With PET-OMat-S (machine-learned potential), we obtain for Cs6Pt3CP5 [P1] (two solute atoms near each other) a pairwise interaction energy ΔE_int (positive = repulsive) of -1.973 eV.
With HISS, we obtain for La3Pd3Ag3Al5Ga [P2] (well-separated dopants) (remark: doubtful: it includes the strain energy of another functional's geometry) a pairwise interaction energy ΔE_int (positive = repulsive) of -0.001 eV.
With HSE06, we obtain for Ti2Nb6GaB7 [Cm] (two solute atoms near each other) (remark: doubtful: it includes the strain energy of another functional's geometry) a pairwise interaction energy ΔE_int (positive = repulsive) of 0.199 eV.
Calculations on Sr9LaPd4In2 [P1] (middle pair) with r2SCAN+SOC (remark: doubtful: it includes the strain energy of another functional's geometry) yield a pairwise interaction energy ΔE_int (positive = repulsive) of 0.040 eV.
With r2SCAN+rVV10, we obtain for Ge2MgSb7Te14 [Cm] (well-separated dopants) (remark: doubtful: the reference from which the result counts may be unsound) a pairwise interaction energy ΔE_int (positive = repulsive) of 0.071 eV.
Calculations on Sc8TiC6 [P1] (close pair) with HSE06 (remark: doubtful: it includes the strain energy of another functional's geometry) yield a pairwise interaction energy ΔE_int (positive = repulsive) of -0.087 eV.
With HSE06, we obtain for In3Zn2Ga10P15 [P1] (well-separated dopants) (remark: doubtful: it includes the strain energy of another functional's geometry) a pairwise interaction energy ΔE_int (positive = repulsive) of -0.025 eV.
With rVV10, we obtain for Hf2ZrTiAsS7 [P1] (middle pair) (remark: doubtful) a pairwise interaction energy ΔE_int (positive = repulsive) of -0.132 eV.
With PBEsol+D3, we obtain for Bi3Sb3O3AsS5 [Cmm2] (middle pair) (remark: doubtful: it includes the strain energy of another functional's geometry) a pairwise interaction energy ΔE_int (positive = repulsive) of 0.712 eV.
Calculations on Ni7AgB4 [Immm] (two solute atoms near each other) with AM05 (remark: doubtful: it includes the strain energy of another functional's geometry) yield a pairwise interaction energy ΔE_int (positive = repulsive) of -0.047 eV.
Calculations on Ga9TeSe5S3 [P3] (well-separated dopants) with HSE06+D3 (remark: doubtful: the reference from which the result counts may be unsound) yield a pairwise interaction energy ΔE_int (positive = repulsive) of -0.027 eV.
Calculations on Mg2Zn4S5N [Pc] (far pair) with BEEF-vdW (remark: doubtful: it includes the strain energy of another functional's geometry) yield a pairwise interaction energy ΔE_int (positive = repulsive) of -0.234 eV.
With HSE06, we obtain for La6Au3Cd2Cu10Sn9 [P2] (well-separated dopants) (remark: doubtful: it includes the strain energy of another functional's geometry) a pairwise interaction energy ΔE_int (positive = repulsive) of 0.068 eV.
With r2SCAN, we obtain for Sn2Ge2BSi7 [Cm] (well-separated dopants) (remark: doubtful: the reference from which the result counts may be unsound) a pairwise interaction energy ΔE_int (positive = repulsive) of -0.180 eV.
With HSE06, we obtain for TaTi7N4 [C2/m] (well-separated dopants) (remark: doubtful: it includes the strain energy of another functional's geometry) a pairwise interaction energy ΔE_int (positive = repulsive) of 0.095 eV.
Calculations on Nb8FeS9 [P1] (middle pair) with HSE06 (remark: doubtful: it includes the strain energy of another functional's geometry) yield a pairwise interaction energy ΔE_int (positive = repulsive) of 0.309 eV.
Calculations on Ga6Al9As2P10Sb3 [C2] (middle pair) with r2SCAN (remark: doubtful: the reference from which the result counts may be unsound) yield a pairwise interaction energy ΔE_int (positive = repulsive) of 0.033 eV.
Calculations on Hf4Zn5GaAl6 [Cm] (close pair) with PBEsol (remark: doubtful) yield a pairwise interaction energy ΔE_int (positive = repulsive) of 0.037 eV.
Calculations on Bi6O3GeS5 [Cm] (well-separated dopants) with PET-OMat-S (machine-learned potential) (remark: doubtful: it includes the strain energy of another functional's geometry) yield a pairwise interaction energy ΔE_int (positive = repulsive) of -0.929 eV.
Calculations on InSn5Ge6Si4 [P1] (two solute atoms near each other) with PBEsol (remark: doubtful: the reference from which the result counts may be unsound) yield a pairwise interaction energy ΔE_int (positive = repulsive) of 0.153 eV.
Calculations on Ba3AlSb2SO8 [P-1] (close pair) with r2SCAN (remark: doubtful: the cells may differ in a second way, such as a distortion that only some of them made, so their differences needn't come from the stated change) yield a pairwise interaction energy ΔE_int (positive = repulsive) of -0.742 eV.
Calculations on Mn2NiPd9Ga2 [Cm] (well-separated dopants) with PBEsol (remark: doubtful) yield a pairwise interaction energy ΔE_int (positive = repulsive) of 0.047 eV.
With EAM (force field), we obtain for Fe8Al7Pt [Fd-3m] (well-separated dopants) (remark: doubtful: the cells may differ in a second way, such as a distortion that only some of them made, so their differences needn't come from the stated change) a pairwise interaction energy ΔE_int (positive = repulsive) of -0.004 eV.
Calculations on Zr2Co12GaSi6 [Pm] (well-separated dopants) with GFN1-xTB (tight binding) (remark: doubtful: it includes the strain energy of another functional's geometry) yield a pairwise interaction energy ΔE_int (positive = repulsive) of 0.661 eV.